wurtzite AlN in P63mc, B on Al's site next to Si on Al's site, charge -1, C1 symmetry, local vibrational mode: the 4th highest of 4, in a phonon gap
functional: r2SCAN
KE(defect B)/KE(mode): 0.17
squared amplitude of the normalized mass-weighted eigenvector on a nearby Al atom (larger value of 2 such atoms): 0.10
mode kinetic energy fraction on the smaller contributor of 2 nearby Al atoms: 0.08
mode kinetic energy fraction on N at 1.67 Å from the defect B atom (higher value of 2 such neighbors): 0.08
fractional contribution to the mode's kinetic energy from the smaller contributor of 2 nitrogen atoms 1.67 Å from the defect's boron: 0.05

cubic indium(III) phosphide in F-43m, no. 216, defect pair of a P-site vacancy and Be incorporated on the In sublattice, charge +2, C3v symmetry, local vibrational mode: the highest of 4 found about its light atoms, 2-fold degenerate
functional: r2SCAN
remark: the defect has a further local mode, which wasn't calculated; further local modes may be missing
KE(defect Be)/KE(mode): 0.82
mode KE fraction on one P at 2.16 Å from defect Be (max. of 3 values): 0.06
fraction of the mode's kinetic energy on a P atom 2.16 Å from the defect's Be atom (2nd largest fraction among 3 such atoms): 0.06
fraction of the mode's kinetic energy on a P atom 2.16 Å from the defect's Be atom (3rd largest fraction among 3 such atoms): 0.06

4H-silicon carbide, defect pair of vanadium incorporated on the Si sublattice and a C-on-Si antisite, 4H polytype, charge +1, Cs symmetry, local vibrational mode: the 4th highest of 6 found about its light atoms, mostly of atoms other than the defect's C, in a phonon gap
functional: r2SCAN
remark: the defect has a further local mode, which wasn't calculated
proportion of the vibrational mode's kinetic energy localised on the carbon neighbour with the greater share among the 2 at 1.67 Å from the defect's carbon: 0.31
mode KE fraction on a C neighbor at 1.67 Å from the defect C (lower value of 2 such neighbors): 0.14
squared amplitude of the mode's normalized mass-weighted eigenvector on one C atom 1.68 Å from the defect's C: 0.12
squared amplitude of the mode's normalized mass-weighted eigenvector on one C atom 1.66 Å from the defect's C: 0.08
squared amplitude of the normalized mass-weighted eigenvector on a nearby C atom (larger value of 2 such atoms): 0.04
squared amplitude of the normalized mass-weighted eigenvector on a V atom close to the defect: 0.03

wurtzite GaN in P63mc, Al on Ga's site next to Be on Ga's site, charge 0, Cs symmetry, local vibrational mode: the 6th highest of 8, in a phonon gap
functional: r2SCAN
KE(defect Al)/KE(mode): 0.48
squared amplitude of the normalized mass-weighted eigenvector on a nearby Ga atom (larger value of 2 such atoms): 0.08
mode kinetic energy fraction on N at 1.88 Å from the defect Al atom (higher value of 2 such neighbors): 0.07
fractional contribution to the mode's kinetic energy from the smaller contributor of 2 nitrogen atoms 1.88 Å from the defect's aluminum: 0.07
mode kinetic energy fraction on the smaller contributor of 2 nearby Ga atoms: 0.07
vibration angle of the defect's Al atom with respect to the c-axis: 89 °

monoclinic HfO2 in P21/c, W on Hf's site next to interstitial H, charge 0, C1 symmetry, local vibrational mode: the 2nd highest of 3, a bend or wag of H across its bond to W
functional: r2SCAN
KE(defect H)/KE(mode): 0.96

cubic BAs in F-43m, As on B's site next to C on As's site, charge -1, C3v symmetry, local vibrational mode: the 2nd highest of 4, mostly of atoms other than the defect's C, 2-fold degenerate, in a phonon gap
functional: r2SCAN
remark: the cell may be too small; may depend on the cell's size and k-points
mode KE fraction on one B at 1.64 Å from defect C (max. of 3 values): 0.20
fraction of the mode's kinetic energy on a B atom 1.64 Å from the defect's C atom (2nd largest fraction among 3 such atoms): 0.18
fraction of the mode's kinetic energy on a B atom 1.64 Å from the defect's C atom (3rd largest fraction among 3 such atoms): 0.14
largest single-atom fractional contribution to the kinetic energy of the mode among 4 nearby boron atoms: 0.06
mode kinetic energy fraction on the 2nd-largest contributor of 4 nearby B atoms: 0.06
normalised kinetic energy distribution (KED) weight of the B atom contributing 3rd most to the mode out of 4 nearby: 0.05

monoclinic zirconium oxide, defect pair of Ga incorporated on the Zr sublattice and C incorporated on the O sublattice, charge +1, at a 3-fold site of O, C1 symmetry, local vibrational mode: the 2nd highest of 2, an asymmetric O-C-O stretch
functional: r2SCAN
remark: the structure may be metastable in r2SCAN
KE(defect C)/KE(mode): 0.53
mode kinetic energy fraction on O at 1.43 Å from the defect C atom (higher value of 2 such neighbors): 0.28
fractional contribution to the mode's kinetic energy from the smaller contributor of 2 oxygen atoms 1.43 Å from the defect's carbon: 0.10